Calculated properties

PBEsol run on Cu (copper) in Fm-3m, solute element Ge at the (111)-oriented free surface, Ge adatom bound to the {100}-microfaceted (A) step of unreconstructed (557), terrace width 12.4 Å, Ge spacing 7.6 Å along the step (remark: converged only to about 0.04 eV) finished: work function change relative to the clean surface = 0.10 eV